- orthorhombic Rb2Pd3HfS6 (rubidium palladium hafnium sulfide) (Fmmm): HSE06 theoretical least direct gap 2.30 eV, theoretical band gap with spin-orbit coupling 2.19 eV, theoretical least direct gap with spin-orbit coupling 2.30 eV
- trigonal Cs3Bi(AsO4)2 (P-3m1): HSE06 theoretical least direct gap 4.55 eV, theoretical band gap with spin-orbit coupling 3.56 eV, theoretical least direct gap with spin-orbit coupling 4.07 eV
- trigonal NaSr3Gd(PO4)3F (P-3): HSE06 theoretical least direct gap 7.29 eV
- cubic manganese(II) hexafluorotitanate (Fm-3m): GW (G₀W₀@r2SCAN) theoretical least direct gap 5.09 eV, theoretical band gap with spin-orbit coupling 5.08 eV, quasiparticle weight at valence top 0.70, quasiparticle weight at conduction bottom 0.71
- monoclinic C14H18N4 (Pc): HSE06 theoretical least direct gap 3.67 eV, theoretical band gap with spin-orbit coupling 3.62 eV
- trigonal Cd2GeCl6 (P-31m): HSE06 theoretical least direct gap 4.40 eV, theoretical band gap with spin-orbit coupling 4.00 eV
- orthorhombic Gd2PuO6 (gadolinium plutonium oxide) (Immm): r2SCAN+U theoretical least direct gap 0.41 eV, theoretical band gap with spin-orbit coupling 0.19 eV
- Sb2O5 (Cmcm): HSE06 theoretical least direct gap 2.13 eV, theoretical band gap with spin-orbit coupling 2.07 eV, theoretical least direct gap with spin-orbit coupling 2.14 eV; vs experimental value: Sb2O5 (phase not stated): band gap 3.0 eV (anodic passive film on the metal)
- triclinic ScAsO4·H2O (P-1): HSE06 theoretical least direct gap 6.55 eV, theoretical band gap with spin-orbit coupling 6.52 eV
- monoclinic (NH4)4P2O7 (C2/c): HSE06 theoretical least direct gap 6.64 eV, theoretical band gap with spin-orbit coupling 6.55 eV
- monoclinic CsCdAsO4 (P2_1/m): r2SCAN theoretical least direct gap 3.34 eV
- Tb2TeS2 (Immm): HSE06 (remark: 4f levels left out) theoretical least direct gap 2.88 eV, theoretical band gap with spin-orbit coupling 2.37 eV, theoretical least direct gap with spin-orbit coupling 2.80 eV
- Se2Br (C2/m): HSE06 theoretical least direct gap 1.67 eV, theoretical band gap with spin-orbit coupling 1.26 eV
- trigonal Cs2Na12S7 (cesium sodium sulfide) (P-3): HSE06 theoretical least direct gap 2.84 eV, theoretical band gap with spin-orbit coupling 2.84 eV
- rhombohedral Ac2AgUS6 (actinium silver uranium sulfide) (R3): r2SCAN+rVV10 theoretical least direct gap 1.36 eV, theoretical band gap with spin-orbit coupling 1.18 eV
- cubic Ra2CePdO6 (radium cerium palladium oxide) (Fm-3m): HSE06 theoretical least direct gap 3.17 eV, theoretical band gap with spin-orbit coupling 3.09 eV, theoretical least direct gap with spin-orbit coupling 3.09 eV
- SrSn2GeBr8 (P2/m): HSE06 theoretical least direct gap 2.95 eV, theoretical band gap with spin-orbit coupling 2.38 eV, theoretical least direct gap with spin-orbit coupling 2.89 eV
- tetragonal Ag5(AsO4)Se (P4/nmm): HSE06 theoretical least direct gap 1.48 eV, theoretical band gap with spin-orbit coupling 1.11 eV
- monoclinic TFE (P2_1/c): HSE06 theoretical least direct gap 6.63 eV, theoretical band gap with spin-orbit coupling 6.63 eV
- monoclinic ordered Cs0.5K0.5SH (Pm): HSE06 theoretical least direct gap 4.20 eV, theoretical band gap with spin-orbit coupling 4.17 eV
- monoclinic C2H4NaO6P (P2/c): HSE06 theoretical least direct gap 7.04 eV, theoretical band gap with spin-orbit coupling 6.96 eV
- tetragonal barium tungstate: GW (G₀W₀@r2SCAN) theoretical least direct gap 7.42 eV, quasiparticle weight at valence top 0.77, quasiparticle weight at conduction bottom 0.82, theoretical band gap with spin-orbit coupling 7.31 eV, theoretical least direct gap with spin-orbit coupling 7.38 eV
- monoclinic Na2CuPdBr6 (sodium copper palladium bromide) (P2_1/c): r2SCAN+U+rVV10 theoretical least direct gap 0.23 eV
- C6H13O3PSe (Cc): HSE06 theoretical least direct gap 5.45 eV, theoretical band gap with spin-orbit coupling 5.44 eV
- tetragonal AgHg2AlSe4 (silver mercury aluminum selenide) (I-42m): HSE06 theoretical least direct gap 0.99 eV, theoretical band gap with spin-orbit coupling 0.90 eV, theoretical least direct gap with spin-orbit coupling 0.90 eV
- Pb2Br3F (C2/m): HSE06 theoretical least direct gap 3.34 eV, theoretical band gap with spin-orbit coupling 3.00 eV, theoretical least direct gap with spin-orbit coupling 3.00 eV
- hexagonal Nb3VS6 (niobium vanadium sulfide) (P6_322): HSE06 theoretical least direct gap 0.17 eV
- monoclinic K2TiBr4F2 (C2/m): HSE06 theoretical least direct gap 2.52 eV, theoretical band gap with spin-orbit coupling 2.45 eV
- zincblende cadmium telluride (F-43m): GW (G₀W₀@r2SCAN) theoretical least direct gap 1.80 eV, quasiparticle weight at valence top 0.77, quasiparticle weight at conduction bottom 0.79, theoretical band gap with spin-orbit coupling 1.54 eV, theoretical least direct gap with spin-orbit coupling 1.54 eV; vs experimental value: band gap 1.44 eV (cubic, direct), band gap 1.5 eV (zinc blende)
- RbClO2 (Cmcm): r2SCAN theoretical least direct gap 3.42 eV
- CoSc6Te5 (C2/m): HSE06 theoretical least direct gap 0.39 eV
- Mg3NiO4 (Cmmm): GW (G₀W₀@r2SCAN) theoretical least direct gap 5.68 eV, theoretical band gap with spin-orbit coupling 5.67 eV, quasiparticle weight at valence top 0.71, quasiparticle weight at conduction bottom 0.70